Computed values

Pt2 W1 (space group Immm) by r2SCAN (remark: without LO-TO splitting) → highest optical phonon frequency at Γ 188 cm⁻¹
Sc2 Te3 (space group P2_1/m) by PET-OMat-S (machine-learned potential) → minimum optical phonon frequency ω_min at the Γ point (imaginary modes negative) 53.66 cm⁻¹, lattice thermal conductivity (κxx + κyy + κzz)/3 at 300 K 2.300 W/mK, isotopically pure lattice thermal conductivity κ_pure at 300 K, averaged over x, y and z 2.320 W/mK